Computed values

With transition-state theory on optB88-vdW//r2SCAN+rVV10, we obtain for tetrakis(dimethylamido)hafnium adsorbed on a full inhibitor layer of 1,2,4-triazole (bound by triazole + NH2* → C2H2N3* + NH3; 3.4 per nm²) on amorphous Si3N4 with 4.3 NH2 and 4.3 NH per nm² (1.16 nm² cell, gas at 10 Pa) (remark: not checked against measurements; one patch of a glass that a learned potential made; the slab has a lower form; with estimated vibrations) a log10 of the equilibrium fractional coverage of the molecular (non-dissociated) precursor state at 250 °C, ignoring its reactions of -7.1.
With transition-state theory on rev-vdW-DF2//r2SCAN+rVV10, we obtain for bis(cyclopentadienyl)ruthenium adsorbed on a full inhibitor layer of bis(dimethylamino)dimethylsilane (bound by SiMe2(NMe2)2 + H* → SiC4H12N* + C2H7N; 2.1 per nm²) on a-SiO2 (4.1 OH/nm²) (10 Pa gas pressure, 1.45 nm² cell) (remark: not checked against measurements; one patch of a glass that a learned potential made; the slab has a lower form; with estimated vibrations) a log10 of the equilibrium fractional coverage of the molecular (non-dissociated) precursor state at 250 °C, ignoring its reactions of -6.5.
With transition-state theory on r2SCAN+rVV10, we obtain for HfI4 adsorbed on a full inhibitor layer of butanethiol (bound by BuSH → C4H9S* + ½ H2; 5.7 per nm²) on clean (0001) surface of ruthenium (10 Pa gas pressure, 1.57 nm² cell) (remark: not checked against measurements; with estimated vibrations) a log10 of the equilibrium fractional coverage of the molecular (non-dissociated) precursor state at 250 °C, ignoring its reactions of -10.5.
Calculations on bis(ethylbenzene)molybdenum adsorbed on a full inhibitor layer of butanal (bound by butanal → C4H7O* + ½ H2; 5.6 per nm²), less one molecule per cell, on pristine TiN(100) (10 Pa gas pressure, 1.78 nm² cell) with transition-state theory on rev-vdW-DF2//r2SCAN+rVV10 (remark: not checked against measurements; with estimated vibrations) yield a log10 of the equilibrium fractional coverage of the molecular (non-dissociated) precursor state at 250 °C, ignoring its reactions of -8.0.
Calculations on tetrakis(ethylmethylamido)hafnium adsorbed on a full inhibitor layer of bis(dimethylamino)dimethylsilane (bound by SiMe2(NMe2)2 + H* → SiC4H12N* + C2H7N; 1.7 per nm²), less one molecule per cell, on a-HfO2 (6.7 OH/nm²) (10 Pa gas pressure, 1.19 nm² cell) with transition-state theory on rev-vdW-DF2//r2SCAN+rVV10 (remark: not checked against measurements; crowded by its periodic images; one patch of a glass that a learned potential made; with estimated vibrations) yield a log10 of the equilibrium fractional coverage of the molecular (non-dissociated) precursor state at 250 °C, ignoring its reactions of -5.3.
With transition-state theory on optB88-vdW//r2SCAN+rVV10, we obtain for (cyclopentadienyl)tris(dimethylamido)hafnium adsorbed on a full inhibitor layer of 1,2,4-triazole (bound by triazole → C2H2N3* + ½ H2; 5.4 per nm²) on clean (111) surface of copper (10 Pa gas pressure, 1.48 nm² cell) (remark: not checked against measurements; with estimated vibrations) a log10 of the equilibrium fractional coverage of the molecular (non-dissociated) precursor state at 250 °C, ignoring its reactions of -0.2.
Calculations on Mo(CO)6 adsorbed on a full inhibitor layer of aniline (bound by aniline + OH* → C6H6N* + H2O; 4.5 per nm²), less one molecule per cell, on a-Al2O3 (7.2 OH/nm²) (10 Pa gas pressure, 1.11 nm² cell) with transition-state theory on optB88-vdW//r2SCAN+rVV10 (remark: not checked against measurements; one patch of a glass that a learned potential made; the slab has a lower form; with estimated vibrations) yield a log10 of the equilibrium fractional coverage of the molecular (non-dissociated) precursor state at 250 °C, ignoring its reactions of -7.4.
Calculations on tetrakis(dimethylamido)zirconium adsorbed on a full inhibitor layer of bis(dimethylamino)dimethylsilane (bound by SiMe2(NMe2)2 → SiC4H12N* + C2H6N*; 1.3 per nm²) on bare W(110) (1.48 nm² cell, gas at 10 Pa) with transition-state theory on rev-vdW-DF2//r2SCAN+rVV10 (remark: not checked against measurements; with estimated vibrations) yield a log10 of the equilibrium fractional coverage of the molecular (non-dissociated) precursor state at 250 °C, ignoring its reactions of -9.5.